Cs<sub>2</sub>SnCl<sub>4</sub>IBr (space group I4mm, #107)
functional: PBEsol
ε<sub>∞</sub> (isotropic average): 3.386
static refractive index n(0) averaged over directions: 1.840

CdAlSbSe (space group R3m), -3.6% biaxial strain in the (0001) plane, other dimensions held
functional: r²SCAN+D3(BJ)
computed lowest direct bandgap: 0.923 eV

Hf<sub>2</sub>TaRu (space group P4/mmm, #123)
functional: SevenNet-l3i5 (machine-learned potential)
lowest optical phonon frequency at Γ (imaginary shown as negative): 75.13 cm⁻¹

Si<sub>5</sub>C<sub>3</sub> (space group R3m, #160)
functional: non-SCC DFTB (tight binding)
remark: doubtful: it relaxed to a cell whose proportions differ from the given one's by over 8%
mean atomic volume: 14.9 Å3/atom

In<sub>2</sub>Ga<sub>2</sub>As<sub>3</sub>Sb (space group P3m1, #156), under uniaxial strain of +0.8% in the [1-100] direction
functional: r²SCAN
unit cell dimension a: 4.250 Å
unit-cell parameter c: 14.04 Å
crystal density: 5.442 g/cm³
average nearest-neighbor distance: 2.555 Å
shortest Sb–X distance (X in the first shell): 2.734 Å
distance from Sb to its farthest first-shell neighbor: 2.821 Å

SrO<sub>3</sub> (space group Aea2, #41), external pressure of 5 GPa
functional: DD-PBE0
computed E<sub>g</sub>: 6.44 eV

Sr<sub>5</sub>N<sub>2</sub>S<sub>2</sub> (space group C2/m, #12)
functional: r²SCAN
Sr–neighbour distance averaged over the 3 closest atoms: 2.724 Å

NiAg<sub>8</sub> (space group I4/mmm, #139)
functional: EAM (force field)
lowest optical phonon frequency at Γ (imaginary shown as negative): 85.40 cm⁻¹

AlRuGa (space group Pmmm, #47)
functional: SOGGA
computed E<sub>g</sub>: 0.00 eV

CoNiAgIr (space group Pmm2, #25), under uniaxial strain of +1% in the [010] direction
functional: SevenNet-l3i5 (machine-learned potential)
strain energy: 0.969 meV atom⁻¹
applied uniaxial stress (σ > 0 for tension): 2.260 GPa

Ca2HFCl2 (space group P-4m2)
functional: TPSS
harmonic mean of the directional hole effective masses: 1.340 m0

IrCu (space group P4/nmm, #129)
functional: LDA
computed E<sub>g</sub>: 0.00 eV